Calculated properties

SrGaSbO5 [#15] was studied in hybrid DFT (HSE06), where its computed least direct gap equals 4.14 eV, its computed band gap with spin-orbit coupling equals 4.13 eV and its computed least direct gap with spin-orbit coupling equals 4.15 eV.
Within r2SCAN+U, Na3CeBr6 [#5] is found to have a distance to the next valence band of its spin of 1.45 eV and a distance to the valence top of the other spin of 1.45 eV.